HISS predicts that the (10-10) surface of rhombohedral YNi4Ga2Al in R-3m (d_slab = 3.5 Å) (remark: doubtful: it includes the strain energy of another functional's geometry) has a surface energy σ of 1.78 J m-2.